crystal & symmetry & case & method & remark & CBM effective mass [mₑ] \\
\hline
Ag$_{5}$ClSe$_{2}$ & C2/m, no. 12 & +1.6% equibiaxial strain in (001) & vdW-DF-C09 & - & 0.21 \\
Al$_{2}$GaN$_{3}$ & Imm2, no. 44 & - & MS2 & doubtful & 0.26 \\
Mn$_{3}$MoO$_{6}$ & R$\bar{3}$, no. 148 & - & optB88-vdW+U & - & 1.10 \\
AgF$_{2}$LiSn$_{2}$Te$_{2}$ & P$\bar{4}$m2, no. 115 & - & DFT-r2SCAN & - & 0.25 \\
O$_{6}$SeSrZr & P312, no. 149 & - & TASK & - & 0.81 \\
C$_{12}$H$_{10}$P$_{2}$Te$_{2}$ & P1, no. 1 & - & r2SCAN+D3(BJ)-ATM+SOC & - & 2.52 \\
HfO$_{8}$SiSn$_{2}$ & Pmm2, no. 25 & - & DFT-PBEsol & - & 0.29 \\
CdPb$_{4}$Se$_{5}$ & I4/mmm, no. 139 & - & optPBE-vdW & - & 0.20 \\
Mo$_{3}$Te$_{8}$W & Imm2, no. 44 & - & rev-vdW-DF2 & doubtful & 0.48 \\
BeMg3S2Se2 & R3m & -1.5% biaxial strain in the (10-10) plane & DFT-HSE06 & - & 0.26 \\
AlN$_{2}$OTa & P4mm, no. 99 & under 10 GPa pressure & DFT-HSE06 & - & 0.53 \\
OII-HfO$_{2}$ & - & +3% equibiaxial strain in (001) & GLLB-SC & - & 0.91 \\
N$_{2}$NbTa & Imm2, no. 44 & (001) in-plane biaxial strain of -3%, no out-of-plane cell relaxation & vdW-DF2 & - & 0.46 \\
Rb2AgRhCl6 & Fm-3m & - & optB86b-vdW & - & 0.41 \\
CuTe$_{2}$Y & C2/m, no. 12 & - & DFT-r2SCAN & - & 0.50 \\
Al$_{4}$As$_{4}$SZn & R3m, no. 160 & - & rSCAN & doubtful & 0.34 \\
C$_{14}$H$_{9}$I & Pnma, no. 62 & under 6 GPa pressure & r2SCAN+D4+SOC & doubtful: the result may have an error that comes from the set-up or the analysis & 0.87 \\
AlNOZn & Pmc2$_{1}$, no. 26 & - & LAK & - & 0.29 \\
C$_{2}$H$_{6}$Hg$_{2}$O$_{6}$S$_{2}$ & C2/c, no. 15 & under 6 GPa pressure & r2SCAN+D3(BJ) & - & 0.74 \\
C$_{8}$H$_{6}$Cl$_{4}$ & P$\bar{1}$, no. 2 & - & HSE06+D3(BJ) & doubtful & 2.35 \\
Ta2SnO6 & C2/m & - & DFT-r2SCAN & doubtful & 0.97 \\
Ca2P2O7 & C2/m & - & DFT-r2SCAN & - & 0.53 \\
monoclinic Zn₂TlI₅ & C2, #5 & on the lattice of CsZn2I5 & DFT-PBEsol & doubtful & 0.63 \\
CaMoS4 & I41/a & - & DFT-HSE06 & - & 0.77 \\
Lu2Se3 & R-3m & on the lattice of Lu2S3 & rev-vdW-DF2 & - & 0.30 \\
In$_{6}$O$_{12}$W & R$\bar{3}$, no. 148 & +1.2% [0001] uniaxial strain & DFT-PBEsol & - & 0.24 \\
Cl$_{6}$CsHgTl & P312, no. 149 & +3% [11$\bar{2}$0] uniaxial strain & DFT-r2SCAN & - & 1.01 \\
OSn & Cmce, no. 64 & - & r2SCAN+D3(BJ) & - & 0.31 \\
C5H8S3 & C2/c & - & r2SCAN+D3(BJ) & - & 2.39 \\
Bi$_{2}$O$_{6}$W & C2/m, no. 12 & -3% [010] uniaxial strain & AK13 & - & 1.30 \\
CdTe$_{2}$Zn & P$\bar{4}$m2, no. 115 & +1% [110] uniaxial strain & GLLB-SC & - & 0.09 \\
C$_{4}$H$_{8}$N$_{2}$O$_{3}$ & P2$_{1}$, no. 4 & under 3 GPa pressure & rVV10 & - & 3.26 \\